Simulation summary

| compound | system | method | remark | result |
|---|---|---|---|---|
| TiN (100), bare | reaction MoCl5 → MoCl4* + Cl* at a full inhibitor layer of pyridine (bound by pyridine → C5H4N* + ½ H2; 4.5 per nm²), 1.78 nm² slab cell, gas phase at 10 Pa | transition-state theory on optB88-vdW//r2SCAN+rVV10 | not checked against measurements; each molecule is taken to wait as the bound ion; from a constrained structure, not a true saddle; its electronic state is in doubt; the adsorbed precursor is ionized, so this holds only at about one per cell; the top may be a constrained point on the way into the layer; with estimated vibrations | Arrhenius activation energy for reaction from the adsorbed state (400 °C) 0.64 eV; decadic logarithm of the rate coefficient in s⁻¹ for reaction out of the adsorbed state at 400 °C 6.5; log10 of the forward rate per site in s⁻¹ at 400 °C, ignoring the reverse reaction 4.1 |
| clean Ru(0001) surface | reaction Ru(PhEt)(Et-chd) → Ru(PhEt)* + Et-chd* (Ru(PhEt)(Et-chd) = (1-ethyl-1,4-cyclohexadiene)(ethylbenzene)ruthenium) at a full inhibitor layer of 3-hexyne (bound by hexyne → C6H9* + ½ H2; 3.2 per nm²), less one molecule per cell,, 1.57 nm² slab cell, gas phase at 10 Pa | transition-state theory on optB88-vdW//r2SCAN+rVV10 | not checked against measurements; from a constrained structure, not a true saddle; with estimated vibrations | Arrhenius activation energy for reaction from the adsorbed state (250 °C) 4.76 eV; decadic logarithm of the rate coefficient in s⁻¹ for reaction out of the adsorbed state at 250 °C -30.9; log10 γ (γ = reaction probability per collision) at 250 °C -42.8 |
| amorphous MoO3 slab with a surface OH density of 4.1 per nm², modeling the native oxide on molybdenum | reaction C3H9OSi* + H2O → C3H10OSi + OH* at a full inhibitor layer of (dimethylamino)trimethylsilane (bound by SiMe3(NMe2) + H* → SiC3H9* + C2H7N; 2.7 per nm²), 1.46 nm² slab cell, gas phase at 10 Pa | transition-state theory on rev-vdW-DF2//r2SCAN+rVV10 | r2SCAN+rVV10 missed its lab check on layers' densities and losses; a higher saddle may lie on the way; one patch of a glass that a learned potential made | Arrhenius activation energy for reaction from the adsorbed state (250 °C) 0.43 eV; decadic logarithm of the rate coefficient in s⁻¹ for reaction out of the adsorbed state at 250 °C 7.8; common logarithm of the rate coefficient for the reverse process (per second) at 250 °C 10.9; log10 γ (γ = reaction probability per collision) at 250 °C -5.8 |
| a-SiO2 with an OH site density of 4.1 sites/nm² | reaction O-H* + HfCp(NMe2)3 → O-Hf(C5H5)(NMe2)2* + HNMe2 (HfCp(NMe2)3 = (cyclopentadienyl)tris(dimethylamido)hafnium) at a full inhibitor layer of trimethoxy(phenyl)silane (bound by SiPh(OMe)3 + H* → SiC8H11O2* + CH4O; 2.1 per nm²), less one molecule per cell,, 1.45 nm² slab cell, gas phase at 10 Pa | transition-state theory on optB88-vdW//r2SCAN+rVV10 | not checked against measurements; one patch of a glass that a learned potential made; the reference layer relaxed to a lower form; the slab has a lower form; with estimated vibrations | Arrhenius activation energy for reaction from the adsorbed state (250 °C) 0.25 eV; decadic logarithm of the rate coefficient in s⁻¹ for reaction out of the adsorbed state at 250 °C 9.6; common logarithm of the rate coefficient for the reverse process (per second) at 250 °C 8.5; log10 γ (γ = reaction probability per collision) at 250 °C 0.0 |
| a-Al2O3 with an OH site density of 7.2 sites/nm² | reaction [C2H5S2]* + MoO2Cl2 → Cl* + [C2H5S2]MoO2Cl at a full inhibitor layer of 1,2-ethanedithiol (bound by ethanedithiol + OH* → C2H5S2* + H2O; 2.7 per nm²), less one molecule per cell,, 1.11 nm² slab cell, gas phase at 10 Pa | transition-state theory on HSE06-D3(BJ)//r2SCAN+rVV10 | not checked against measurements; one patch of a glass that a learned potential made; the slab has a lower form; with estimated vibrations | Arrhenius activation energy for reaction from the adsorbed state (400 °C) 0.81 eV; decadic logarithm of the rate coefficient in s⁻¹ for reaction out of the adsorbed state at 400 °C 7.3; common logarithm of the rate coefficient for the reverse process (per second) at 400 °C 8.0; −k_B d ln k_des/d(1/T) of the gaseous product at 400 °C 1.27 eV; lg(k_des/s⁻¹) for gaseous product desorption, T = 400 °C 10.7; log10 γ (γ = reaction probability per collision) at 400 °C -0.1 |
| non-crystalline Si3N4 with 4.3 surface NH2 and 4.3 surface NH per square nanometer | reaction N-H* + AlEt3 → N-AlEt2* + C2H6 (AlEt3 = triethylaluminium), 1.16 nm² slab cell, gas phase at 10 Pa | transition-state theory on ωB97M-V//r2SCAN+rVV10 | r2SCAN+rVV10 missed its lab check on sticking probabilities; its edge-sharing tetrahedra may be unusually reactive; one patch of a glass that a learned potential made; the slab has a lower form | Arrhenius activation energy for reaction from the adsorbed state (250 °C) 1.08 eV; decadic logarithm of the rate coefficient in s⁻¹ for reaction out of the adsorbed state at 250 °C 1.9; common logarithm of the rate coefficient for the reverse process (per second) at 250 °C -0.4; log10 γ (γ = reaction probability per collision) at 250 °C -0.7 |
| bare (100)-oriented Ge surface reconstructed into a p(2×2) pattern of tilted dimers | reaction SiH4 → SiH3* + H*, 1.28 nm² slab cell, gas phase at 10 Pa | transition-state theory on HSE06-D3(BJ)//r2SCAN+rVV10 | r2SCAN+rVV10 missed its lab check on sticking probabilities; a lower path may exist | Arrhenius activation energy for reaction from the adsorbed state (250 °C) 0.63 eV; decadic logarithm of the rate coefficient in s⁻¹ for reaction out of the adsorbed state at 250 °C 6.1; common logarithm of the rate coefficient for the reverse process (per second) at 250 °C -4.5; log10 of the forward rate per site in s⁻¹ at 250 °C, ignoring the reverse reaction 0.1 |
| clean W(110) surface | reaction Ru(EtCp)2 → C14H17Ru* + H* (by C-H scission; Ru(EtCp)2 = bis(ethylcyclopentadienyl)ruthenium) at a full inhibitor layer of ethanol (bound by EtOH → C2H5O* + ½ H2; 6.7 per nm²), less one molecule per cell,, 1.48 nm² slab cell, gas phase at 10 Pa | transition-state theory on optB88-vdW//r2SCAN+rVV10 | not checked against measurements; the reference layer relaxed to a lower form; with estimated vibrations | Arrhenius activation energy for reaction from the adsorbed state (250 °C) 1.33 eV; decadic logarithm of the rate coefficient in s⁻¹ for reaction out of the adsorbed state at 250 °C -0.1; common logarithm of the rate coefficient for the reverse process (per second) at 250 °C 6.9; log10 γ (γ = reaction probability per collision) at 250 °C -12.3 |
| Si(100)(2×1) saturated with one OH/H pair per dimer (all OH on one side of the row) | reaction OH* + BuSH → SBu* + H2O (BuSH = butanethiol), 1.18 nm² slab cell, gas phase at 10 Pa | transition-state theory on optB88-vdW//r2SCAN+rVV10 | r2SCAN+rVV10 missed its lab check on sticking probabilities | Arrhenius activation energy for reaction from the adsorbed state (250 °C) 1.09 eV; decadic logarithm of the rate coefficient in s⁻¹ for reaction out of the adsorbed state at 250 °C 1.4; common logarithm of the rate coefficient for the reverse process (per second) at 250 °C 2.5; log10 γ (γ = reaction probability per collision) at 250 °C -10.0 |
| amorphous HfO2 with 6.7 OH per nm² | reaction Mo(C6H6)2 → Mo(C6H6)* + C6H6, 1.19 nm² cell, gas at 10 Pa | transition-state theory on r2SCAN+rVV10 | this method missed its lab check on sticking probabilities; a lower path may exist; one patch of a glass that a learned potential made; the saddle covers only part of the step; the saddle may be that of another motion | Arrhenius activation energy for reaction from the adsorbed state (250 °C) 1.64 eV; log10 of the pre-exponential factor for the reaction from the adsorbed state in s⁻¹ at 250 °C 12.7; decadic logarithm of the rate coefficient in s⁻¹ for reaction out of the adsorbed state at 250 °C -3.1; common logarithm of the rate coefficient for the reverse process (per second) at 250 °C 9.7 |
| clean Pt(111) surface | reaction [C2H5O]* + Ru(tmm)(CO)3 → [C2H5O]Ru(tmm)(CO)2* + CO (Ru(tmm)(CO)3 = tricarbonyl(trimethylenemethane)ruthenium) at a full inhibitor layer of ethanol (bound by EtOH → C2H5O* + ½ H2; 4.2 per nm²), 1.67 nm² slab cell, gas phase at 10 Pa | transition-state theory on r2SCAN+rVV10 | not checked against measurements; an unconfirmed saddle; the reference layer relaxed to a lower form; with estimated vibrations | Arrhenius activation energy for reaction from the adsorbed state (250 °C) 1.62 eV; log10 of the pre-exponential factor for the reaction from the adsorbed state in s⁻¹ at 250 °C 11.8; decadic logarithm of the rate coefficient in s⁻¹ for reaction out of the adsorbed state at 250 °C -3.9; common logarithm of the rate coefficient for the reverse process (per second) at 250 °C 9.7; log10 γ (γ = reaction probability per collision) at 250 °C -17.5 |
| monoclinic ZrO2(-111), hydroxylated (4.5 bridging OH per nm²) | reaction [C4H9S]* + Ru(tmm)(CO)3 → [C4H9S]Ru(tmm)(CO)2* + CO (Ru(tmm)(CO)3 = tricarbonyl(trimethylenemethane)ruthenium) at a full inhibitor layer of butanethiol (bound by BuSH + OH* → C4H9S* + H2O; 3.0 per nm²), 1.33 nm² slab cell, gas phase at 10 Pa | transition-state theory on r2SCAN+rVV10 | not checked against measurements; an unconfirmed saddle; with estimated vibrations | Arrhenius activation energy for reaction from the adsorbed state (250 °C) 1.73 eV; log10 of the pre-exponential factor for the reaction from the adsorbed state in s⁻¹ at 250 °C 13.0; decadic logarithm of the rate coefficient in s⁻¹ for reaction out of the adsorbed state at 250 °C -3.7; common logarithm of the rate coefficient for the reverse process (per second) at 250 °C 6.2; log10 γ (γ = reaction probability per collision) at 250 °C -14.3 |
| OH-covered wurtzite CoO(0001) (5.7 bridging OH/nm²) as a model for the native oxide on Co | reaction [C2H3O2]* + Ru(tmm)(CO)3 → [C2H3O2]Ru(tmm)(CO)2* + CO (Ru(tmm)(CO)3 = tricarbonyl(trimethylenemethane)ruthenium) at a full inhibitor layer of acetic acid (bound by AcOH + OH* → C2H3O2* + H2O; 5.7 per nm²), 1.40 nm² slab cell, gas phase at 10 Pa | transition-state theory on optB88-vdW//r2SCAN+rVV10 | not checked against measurements; an unconfirmed saddle; this method nearly closes the oxide's gap; with estimated vibrations | Arrhenius activation energy for reaction from the adsorbed state (250 °C) 2.04 eV; decadic logarithm of the rate coefficient in s⁻¹ for reaction out of the adsorbed state at 250 °C -6.6; common logarithm of the rate coefficient for the reverse process (per second) at 250 °C 8.4; log10 γ (γ = reaction probability per collision) at 250 °C -19.8 |
| bare Si0.5Ge0.5(100) in the p(2×2) buckled-dimer reconstruction | reaction Ge2H6 → GeH2(GeH3)* + H*, 1.22 nm² slab cell, gas phase at 10 Pa | transition-state theory on HSE06-D3(BJ)//r2SCAN+rVV10 | r2SCAN+rVV10 missed its lab check on sticking probabilities; a lower path may exist; one random arrangement of the alloy | Arrhenius activation energy for reaction from the adsorbed state (250 °C) 0.30 eV; decadic logarithm of the rate coefficient in s⁻¹ for reaction out of the adsorbed state at 250 °C 8.8; common logarithm of the rate coefficient for the reverse process (per second) at 250 °C -3.6; log10 of the forward rate per site in s⁻¹ at 250 °C, ignoring the reverse reaction 4.2 |
| bare Mo(110) | reaction MoO2Br2 → MoO2Br* + Br* at a full inhibitor layer of acetic acid (bound by AcOH → C2H3O* + O* + ½ H2; 3.9 per nm²), less one molecule per cell,, 1.54 nm² cell, gas at 10 Pa | transition-state theory on optB88-vdW//r2SCAN+rVV10 | not checked against measurements; an unconfirmed saddle; with estimated vibrations | Arrhenius activation energy for reaction from the adsorbed state (400 °C) 0.68 eV; decadic logarithm of the rate coefficient in s⁻¹ for reaction out of the adsorbed state at 400 °C 8.1; common logarithm of the rate coefficient for the reverse process (per second) at 400 °C 6.8; log10 of the forward rate per site in s⁻¹ at 400 °C, ignoring the reverse reaction 4.1 |
| clean Cu(111) surface | reaction [C2F3O2]* + HfCl4 → Cl* + [C2F3O2]HfCl3* at a full inhibitor layer of CF3COOH (bound by CF3COOH → C2O2F3* + ½ H2; 6.1 per nm²), 1.48 nm² slab cell, gas phase at 10 Pa | transition-state theory on r2SCAN+rVV10 | not checked against measurements; from a constrained structure, not a true saddle; the top may be a constrained point on the way into the layer; with estimated vibrations | Arrhenius activation energy for reaction from the adsorbed state (250 °C) 1.55 eV; log10 of the pre-exponential factor for the reaction from the adsorbed state in s⁻¹ at 250 °C 13.1; decadic logarithm of the rate coefficient in s⁻¹ for reaction out of the adsorbed state at 250 °C -1.9; log10 γ (γ = reaction probability per collision) at 250 °C -15.7 |